Calculations on rhodium incorporated on the germanium sublattice in quartz-type GeO₂ with HSE06 hybrid DFT yield a d_min(Rh–O), q = 0 of 1.85 Å, an off-centre displacement of the Rh atom at charge 0 of 0.39 Å, a d_min(Rh–O), q = -1 of 1.93 Å and an off-centre displacement of the Rh atom at charge -1 of 0.08 Å.